First-principles data

Calculations on the LaZnGa3 (001) surface in P21/m, no. 11 (5.7 Å film) with HISS yield a mean density of states in a window of roughly ±0.2 eV centred on E_F of 0.243 states/eV per atom.

With DFT (PBEsol), we obtain for the Y2Pt2In (100) surface in P4/mbm, no. 127 (15.4 Å film) a specific surface energy of 1.54 J/m².

Calculations on P substituting for Sb in Ga7As5Sb2 in Imm2 (1 in 4) with DFT (PBEsol) yield a calculated HOMO-LUMO gap of 0.036 eV.

Calculations on YAu2 in I4/mmm, no. 139 with PET-MAD-S 1.6 (machine-learned potential) yield a volume per atom of 21.0 Å³ per atom.

With PET-MAD-S 1.6 (machine-learned potential), we obtain for Ta4SnC2P in P-6m2, no. 187 a lowest q = 0 optical phonon frequency ν_opt (minus sign if imaginary) of 64.82 cm^-1.

With r²SCAN-L, we obtain for La3GeN in P4/mbm (remark: doubtful: it includes the strain energy of another functional's geometry) an E_f of -1.02 eV atom⁻¹.

With SevenNet-0 (machine-learned potential), we obtain for Cs2SrGe2Se4 in C2/m an E_f of -1.03 eV atom⁻¹.

Calculations on Zn4SnSi3P8 in C2 with DFT (r2SCAN) yield a m_e* of 0.40 m0.

With GW (G0W0 from PBEsol), we obtain for a 2D form of ordered MoS0.5Te1.5 in C2/m, no. 12 (3 layers) a calculated band gap E_g of 0.96 eV.

Calculations on Ti3WCu2 in P4/mmm with DFT (r2SCAN) yield a unit cell dimension a of 3.159 Å and a cell parameter along the c axis of 8.953 Å.

With hybrid DFT (HSE06), we obtain for a (110)-oriented film of LaCu2 (about 13 Å thick, with Au for the outermost Cu) a WF of 3.32 eV.

Calculations on LaYAgAl in F-43m, no. 216 with DFT (PBEsol) yield a mean density of states in a window of roughly ±0.2 eV centred on E_F of 1.090 states/eV per atom, a mean Fermi speed of 2.001 10⁵ m/s, a G_VRH of 20.98 GPa, a VRH-averaged elastic modulus E of 56.52 GPa, an elastic stiffness c11 of 76.42 GPa and an elastic stiffness c12 of 53.98 GPa.